[ωB97X-D3(BJ)] gaseous TaF3, name: tantalum trifluoride: tantalum–fluorine distance (centre to ligand) = 1.845 Å, angle between two Ta–F bonds = 120 deg
[r²SCAN] Si2N2O in #36, Si monovacancy adjacent to F replacing O, ground-state configuration in each charge state (remark: the supercell may bias an open shell's anisotropy; not checked against measurements): change in formation energy per unit tensile biaxial strain in the (001) plane for charge state -2 with the Fermi level at the valence band maximum = -190 meV/%, strain sensitivity of the charged-state formation energy at the VBM, q = -2, uniaxial tensile stress along [100], signed per unit tensile strain = -87 meV/%
[r2SCAN on r2SCAN+rVV10 geometries] 0.5 ML O(3-fold hollow)/Mo(110)-(2×1), O atom (bonded to H and C; donating an H bond to O) of intact adsorbed acetic acid, surface concentration Γ = 0.89 nm⁻²: initial-state Bader charge of O (no core hole) = -1.21 e, Q_Bader of O (final state, incl. core-hole charge) = -0.73 e, screening electrons gained by the adsorbate with the core hole (Bader count, which overstates charge transfer) = 0.65
[r2SCAN on r2SCAN+rVV10 geometries] bare (111)-oriented copper surface, surface Cu atom (bonded to 9 Cu, and to I of the adsorbate; level with the adsorbate-free surface's top heavy atom; one of 5 alike) beside reacted SiH2I2 (split into H2ISi (on Cu) and I (on Cu)), surface concentration Γ = 1.14 nm⁻² (remark: other products may be lower): initial-state Bader charge of Cu (no core hole) = 0.06 e, Q_Bader of Cu (final state, incl. core-hole charge) = 0.56 e, spread of the Cu 2p3/2 initial-state shifts across like atoms (highest minus lowest) = 0.17 eV
[a collision-limit estimate on CCSD(T)//PBE0-D3(BJ)] gas-phase reaction BH2(NMe2) → BH2 + NMe2 (remark: not checked against measurements): log10(k∞,max/s⁻¹) at 200 °C = -41.5, log10(k∞,max/s⁻¹) at 300 °C = -30.8, log10(k∞,max/s⁻¹) at 400 °C = -23.4
[LAK on r2SCAN geometries] Si3Ge (P-4m2) with As on 12.5% of the Ge sites (1.5×10²¹ cm⁻³), ordered alloy, periodic array of neutral dopants, at the undoped r2SCAN lattice, no spin-orbit coupling (remark: not checked against measurements): energy shift on doping of the lowest component of the split conduction band minimum = -0.218 eV, Bloch spectral weight of the lowest-lying level of the split CB edge = 90 %, shift of the second-lowest split CBM level upon doping = 0.202 eV, spectral weight of the second-lowest level of the split conduction band edge = 8 %
[r²SCAN] A15 Mo3Ge (remark: not checked against measurements): Mo s-orbital share of the PDOS at EF = 2 %, percentage Mo p character of the projected density of states at the Fermi level = 2 %, Mo d contribution to the projected density of states at the Fermi level = 90 %, percentage Ge p character of the projected density of states at the Fermi level = 5 %, Ge d contribution to the projected density of states at the Fermi level = 1 %
[rev-vdW-DF2] an adatom of O on free-standing monolayer MoSi2N4 (remark: such values missed their lab check): trap level Et − Ev (0/−) = 0.51 eV, trap depth Ec − Et (0/−) = 1.25 eV, charge-state transition energy E(0/-1) on the absolute vacuum scale = -5.07 eV
[harmonic transition-state theory on RPBE//rev-vdW-DF2] ring opening of adsorbed cyclo[CCCCHCH] to adsorbed CCHCHCC on the mixed Al/Ir-terminated IrAl(110) surface: base-10 logarithm of the forward reaction rate constant in s⁻¹ at 200 °C = 5.2, base-10 logarithm of the forward reaction rate constant in s⁻¹ at 300 °C = 6.6, base-10 logarithm of the forward reaction rate constant in s⁻¹ at 400 °C = 7.7, common logarithm of the rate constant of the back reaction in s⁻¹ at 300 °C = -2.7
[r2SCAN on r2SCAN+rVV10 geometries] bare (0001)-oriented ruthenium surface, surface Ru atom (bonded to 9 Ru, and to C and Si of the adsorbate; 0.2 Å above the adsorbate-free surface's top heavy atom) beside reacted SiMe3(NHSiMe3) (split into C5H16NSi2 (on Ru) and CH3 (on Ru)), surface concentration Γ = 0.99 nm⁻² (remark: other products may be lower): initial-state Bader charge of Ru (no core hole) = -0.13 e, Q_Bader of Ru (final state, incl. core-hole charge) = -0.40 e
[optB88-vdW//rev-vdW-DF2] CH3C(CH3)O(ads) → CH3CCH3(ads) + O(ads) on Al-terminated γ-TiAl(110) (remark: the same calculation in rev-vdW-DF2 missed its lab check): activation energy (Ea) relative to the adsorbed reactant state = 0.21 eV, ETS relative to the gas-phase reactant = -1.49 eV
[r2SCAN-D4//ωB97X-D3(BJ)] dissociation of an isolated NiFCl molecule into NiF and Cl⁻ upon capture of a free electron (remark: not checked against measurements; an electronic state is unsure): 0 K thermochemical threshold energy = 0.95 eV
[r2SCAN+rVV10] (0001)-oriented wurtzite Ga0.67Sc0.33N between short-circuited tantalum-terminated TaN(111) electrodes, 8 cation planes thick, ordered alloy with zigzag chains of the rarer cation, rock-salt TaN strained to fit the film, single domain, planes counted from the interface that the polarization points away from (remark: not checked against measurements; the electrode is strained by up to 6.5%; an interface reacted): Bader charge averaged over the cations in cation plane 1 = 0.84 e, Bader charge averaged over the cations in cation plane 2 = 1.70 e, Bader charge averaged over the cations in cation plane 3 = 1.70 e, Bader charge averaged over the cations in cation plane 4 = 1.70 e, Bader charge averaged over the cations in cation plane 5 = 1.70 e, Bader charge averaged over the cations in cation plane 6 = 1.68 e
[HSE] N on O's site in amorphous InGaZnO4 of low density (5.53 g/cm³), at an O site originally bonded to Zn at 1.82 Å, Ga at 1.90 Å, In at 2.21 Å, In at 2.49 Å, Fermi level at the conduction band minimum, against ½N2 and ½O2 (remark: a learned potential made the glass; not checked against measurements, and a related check on crystals missed; a single hole may be bound too weakly; one site in one model): formation energy in charge state 0 = 4.70 eV
[r²SCAN] coincidence interface of RuAl(110) with O-terminated α-quartz SiO2(0001), 10:6 coincidence cell, rotation angle 0°, SiO2 strained by 1.1% and -1% (remark: an idealized interface; a lower structure may exist; the partner has distorted; the interface was relaxed in a higher electronic state): minimum interfacial Al-O distance = 1.73 Å, minimum interfacial Al-Si distance = 2.64 Å, minimum interfacial Ru-O distance = 2.17 Å, minimum interfacial Ru-Si distance = 3.04 Å
[r2SCAN+rVV10] bare W(110), (diisopropylamino)silane adsorbed, 1.13 nm² cell: adsorption energy for molecular (undissociated) adsorption, negative if favorable = -3.71 eV